Simulation summary

According to dielectric-dependent range-separated hybrid r²SCAN, single Li adatom on a freestanding 1T-HfS₂ monolayer (remark: a shallow level, mostly set by the cell's size; depends on the cell's size; such values missed their lab check) has an ε(0/1+) − Ev of 2.39 eV, an Ec − ε(0/1+) of 0.67 eV and a (+1/0) charge transition level relative to the vacuum level of -5.11 eV.
At the r²SCAN level, the (W_{Hf}–La_{Hf}) defect complex in Hf1 O4 Zr1 (Pc) (ordered alloy, lowest-energy configuration for each charge state) (remark: its two charges lie on unlike sites or axes; not checked against measurements) shows an ε(1-/0) − Ev of 3.03 eV, a shift per unit pressure of the (0/-1) defect level measured from the valence band edge, ET − EV of 12 meV/GPa and a pressure coefficient of EC − ε(0/-1) of 1 meV/GPa.
At the r²SCAN+rVV10 with HSE06 band edges + a hydrogenic model with r²SCAN's band mass level, the point defect Ag_{Bi} in monoclinic Bi1 Sb1 Te3 (P2/m) (ordered alloy) (remark: an unsure finite-size correction; spin-orbit coupling matters here, and is left out; less sure for a partly filled d or f shell; this method missed its lab check) shows an ε(1-/0) − Ev of 0.00 eV, an Ec − ε(1-/0) of 0.60 eV, an ε(2-/1-) − Ev of 0.00 eV and an Ec − ε(2-/1-) of 0.60 eV.
According to HSE06, the (Ta_{Hf}–Mg_{Hf}) defect complex in monoclinic HfO₂ (ground-state structure at each charge state q) (remark: not checked against measurements) has an ε(2-/1-) − Ev of 5.04 eV, a shift per unit pressure of the (-1/-2) defect level measured from the valence band edge, ET − EV of 20 meV/GPa and a pressure coefficient of EC − ε(-1/-2) of -20 meV/GPa.
According to r²SCAN with HSE06 band edges, the point defect Bi_{Zn} in sphalerite (ZnS) (remark: spin-orbit coupling matters here, and is left out; the host's gap may be too narrow) has an ε(0/1+) − Ev of 2.46 eV, an Ec − ε(0/1+) of 0.92 eV, an ε(1-/0) − Ev of 3.13 eV and an Ec − ε(1-/0) of 0.25 eV.
According to HISS, the (Nᵢ–S_{C}) defect complex in 4H-SiC (hexagonal C site, spin moment 1 μB in charge state 0 and 0 μB in charge state -1, metastable in charge state -1) (remark: one charge is never the lowest (negative U); this method missed its lab check) has an ε(1-/0) − Ev of 3.60 eV and an Ec − ε(1-/0) of 0.08 eV.
According to DD-RSH-CAM, the point defect Ptᵢ in rutile GeO₂ (remark: a lower state may be missing; spin-orbit coupling matters here, and is left out; less sure for a partly filled d or f shell; the host's gap may be too wide; this method missed its lab check) has an ε(1+/2+) − Ev of 3.82 eV, an Ec − ε(1+/2+) of 1.37 eV, an ε(0/1+) − Ev of 4.75 eV and an Ec − ε(0/1+) of 0.45 eV.
At the HISS level, Ca on Ga's site next to a vacancy of Ga in wurtzite GaN (P63mc) (net spin 1 μB at charge -1 and 2 μB at charge -2, in a metastable form at charge -1) (remark: may be a broken-symmetry spin state; one charge is never the lowest (negative U); the pair isn't bound at some charges; this method missed its lab check) shows an ε(2-/1-) − Ev of 2.09 eV and an Ec − ε(2-/1-) of 1.97 eV.
According to HSE06, Pt interstitial inside the layer of free-standing monolayer 2H-MoTe₂ (remark: such values missed their lab check) has an ε(1+/2+) − Ev of -0.24 eV, an Ec − ε(1+/2+) of 1.81 eV, a (+2/+1) charge transition level relative to the vacuum level of -5.46 eV, an ε(0/1+) − Ev of 0.33 eV, an Ec − ε(0/1+) of 1.24 eV and a (+1/0) charge transition level relative to the vacuum level of -4.88 eV.
According to r²SCAN, the point defect Cd_{Ti} in antiferrodistortive SrTiO₃ (net magnetization 1 μB (q = +1), 0 μB (q = 0), metastable geometry for q = 0) (remark: one charge would lose its carrier to a band; depends on the cell's size; the host itself traps this carrier about as well; may include a distortion of the host itself; this method missed its lab check) has an ε(0/1+) − Ev of -0.01 eV and an Ec − ε(0/1+) of 2.31 eV.
According to r²SCAN, the point defect Sr_{Zr} in monoclinic ZrO₂ (P2₁/c) (net magnetization 0 μB (q = 0), 1 μB (q = -1), metastable geometry for q = 0) (remark: one charge is never the lowest (negative U); this method missed its lab check) has an ε(1-/0) − Ev of 0.32 eV and an Ec − ε(1-/0) of 3.83 eV.
According to r²SCAN with HSE06 band edges, the point defect Pdᵢ in wurtzite BeO (remark: a lower state may be missing; less sure for a partly filled d or f shell; an unsure finite-size correction; the host's gap may be too narrow) has an ε(3+/4+) − Ev of 1.16 eV, an Ec − ε(3+/4+) of 8.41 eV, an ε(2+/3+) − Ev of 1.64 eV, an Ec − ε(2+/3+) of 7.92 eV, an ε(1+/2+) − Ev of 2.80 eV and an Ec − ε(1+/2+) of 6.76 eV.
According to PBEsol on r²SCAN geometries, one extra Ag atom in porous carbon-doped silicon oxide (SiCOH) with two methyl groups for each three Si (lowest-energy site per supercell, averaged over supercells) (remark: not checked against measurements; the glass is a bond-switching model) has an ε(0/1+) − Ev of 3.36 eV and an ε(1-/0) − Ev of 3.93 eV.
At the HISS level, Zr on Si's site next to a vacancy of Si in alpha-quartz SiO2 (P3221) (net spin 0 μB at charge 0 and 1 μB at charge -1) (remark: this method missed its lab check) shows an ε(1-/0) − Ev of 3.05 eV and an Ec − ε(1-/0) of 5.92 eV.
At the PBEsol on r²SCAN geometries level, an Ir atom inserted into amorphous Si₂N₂O (lowest-energy site per supercell, averaged over supercells) (remark: not checked against measurements; a learned potential made the glass; the guest binds to a flaw of the glass in some cells; this method may prefer other sites; inside a band) shows an ε(1+/2+) − Ev of -0.24 eV.
According to r²SCAN+rVV10 on r²SCAN geometries, W interstitial in hydrogenated amorphous silicon (a-Si:H, 10 at.% H) (lowest-energy site per supercell, averaged over supercells) (remark: not checked against measurements; a learned potential made the glass; charge or spin leaves the guest in some cells) has an ε(0/1+) − Ev of 0.35 eV.
According to DD-RSH-CAM, the point defect Ta_{Bi} in tellurobismuthite (Bi₂Te₃) (remark: spin-orbit coupling matters here, and is left out; less sure for a partly filled d or f shell; a charge may not be stable; this method missed its lab check) has an ε(1+/2+) − Ev of 0.41 eV, an Ec − ε(1+/2+) of 0.28 eV, an ε(0/1+) − Ev of 0.59 eV and an Ec − ε(0/1+) of 0.11 eV.
According to HSE06 on r²SCAN geometries, an extra W atom in amorphous Si4O5N2 (mean over cells' lowest sites) (remark: not checked against measurements; a learned potential made the glass) has an ε(2+/3+) − Ev of 0.61 eV, an ε(1+/2+) − Ev of 1.62 eV and an ε(0/1+) − Ev of 2.46 eV.
According to dielectric-dependent range-separated hybrid r²SCAN, the adjacent Nb_Mo–F_S complex in free-standing monolayer 2H-MoS₂ (remark: such values missed their lab check) has an ε(1-/0) − Ev of 2.36 eV, an Ec − ε(1-/0) of 0.40 eV and a (0/-1) charge transition level relative to the vacuum level of -4.30 eV.
At the r²SCAN with HSE06 band edges level, Mn on B's site in zinc-blende BP (F-43m) (remark: less sure for a partly filled d or f shell; this method missed its lab check) shows an ε(0/1+) − Ev of 0.33 eV and an Ec − ε(0/1+) of 1.63 eV.
At the HISS level, As on Ga's site in beta-Ga2O3 (C2/m) (on the Ga site with 6 O neighbours at a mean 2.00 Å, net spin 1 μB at charge +1 and 0 μB at charge 0, in a metastable form at charge +1) (remark: one charge is never the lowest (negative U); this method missed its lab check) shows an ε(0/1+) − Ev of 3.18 eV and an Ec − ε(0/1+) of 2.21 eV.
At the r²SCAN level, O_i defect in amorphous In-Ga-Zn oxide, cation ratio In:Ga:Zn = 3:2:1 (where the defect of charge 0 is a peroxide species, first O coordinated to Ga at 1.88 Å and In at 2.26 Å, second to In at 2.10 and 2.24 Å) (remark: a learned potential made the glass; not checked against measurements, and a related check on crystals missed; one site in one model) shows an ε(2-/0) − Ev of 0.55 eV.
According to DD-RSH-CAM, the point defect Ag_{Al} in YAG (Y₃Al₅O₁₂) (Wyckoff 16a site, 6-fold coordinated by O, mean neighbour distance 1.92 Å) (remark: less sure for a partly filled d or f shell; the host's gap may be too wide) has an ε(2-/1-) − Ev of 4.55 eV and an Ec − ε(2-/1-) of 3.53 eV.
According to G₀W₀@r²SCAN + r²SCAN relaxation energies, the point defect Re_{Al} in normal spinel MgAl₂O₄ (remark: spin-orbit coupling matters here, and is left out; less sure for a partly filled d or f shell; the host's gap may be too narrow; not converged with the cell's size; not checked against measurements) has an ε(2-/1-) − Ev of 7.75 eV.
According to DD-r²SCAN, the (Hᵢ–O_{N}) defect complex in beta-Si₃N₄ (nitrogen site having 3 silicon neighbours, mean distance 1.74 Å, excess of spin-up over spin-down worth 0 μB at charge -2 and 1 μB at charge -3, charge -2 relaxed to a metastable form) (remark: it has rearranged away from the named sites; one charge is never the lowest (negative U); the pair isn't bound at some charges) has an ε(3-/2-) − Ev of 6.12 eV and an Ec − ε(3-/2-) of 0.83 eV.
At the r²SCAN+rVV10 with HSE06 band edges level, the point defect P_{S} in triclinic Ge4 S3 Se1 (P1̄) (ordered compound, not a random alloy, Wyckoff site 2i, 3 × Ge at d_avg = 2.44 Å) (remark: may be too deep; only probably shallow; this method missed its lab check) shows an ε(1-/0) − Ev of 0.07 eV and an Ec − ε(1-/0) of 1.55 eV.
According to r²SCAN+rVV10 with HSE06 band edges + a polaron self-interaction correction, the point defect Asᵢ in Te1 Zn1 (remark: a lower state may be missing; spin-orbit coupling matters here, and is left out; may be too deep; a charge may not be stable) has an ε(0/1+) − Ev of 0.98 eV, an Ec − ε(0/1+) of 1.34 eV, an ε(1-/0) − Ev of 1.17 eV and an Ec − ε(1-/0) of 1.16 eV.
According to DD-RSH-CAM, a substitutional vanadium impurity at the Nb site in trigonal LiNbO₃ (remark: less sure for a partly filled d or f shell; a charge may not be stable; the carriers may be the host's own; this method missed its lab check) has an ε(3+/4+) − Ev of 2.04 eV, an Ec − ε(3+/4+) of 4.15 eV, an ε(2+/3+) − Ev of 2.11 eV and an Ec − ε(2+/3+) of 4.09 eV.
According to HSE06, the point defect Sn_{Al} in alpha-Al₂O₃ (total magnetization (μB): 0 for q = +1, 1 for q = 0) (remark: one charge is never the lowest (negative U)) has an ε(0/1+) − Ev of 5.95 eV and an Ec − ε(0/1+) of 2.16 eV.
At the DD-RSH-CAM level, the point defect Ni_{Al} in cubic Al8 As7 Sb1 (F4̄3m) (ordered alloy, 16e, local environment 3As+1Sb, average bond 2.49 Å) (remark: may be too deep; less sure for a partly filled d or f shell; a less sure level; this method missed its lab check) shows an ε(1-/0) − Ev of 0.47 eV and an Ec − ε(1-/0) of 1.32 eV.
At the DD-r²SCAN level, the point defect Ge_{Mg} in Mg1 O1 (total magnetization (μB): 0 for q = +2, 1 for q = +1) (remark: one charge is never the lowest (negative U)) shows an ε(1+/2+) − Ev of 5.87 eV and an Ec − ε(1+/2+) of 2.75 eV.
At the DD-r²SCAN level, the (V_{O}–Sr_{La}) defect complex in A-type La₂O₃ (ground-state structure at each charge state q) (remark: its two charges lie on unlike sites or axes; not checked against measurements) shows an ε(0/1+) − Ev of 4.31 eV, a shift per unit pressure of the (+1/0) defect level measured from the valence band edge, ET − EV of 27 meV/GPa and a pressure coefficient of EC − ε(+1/0) of -24 meV/GPa.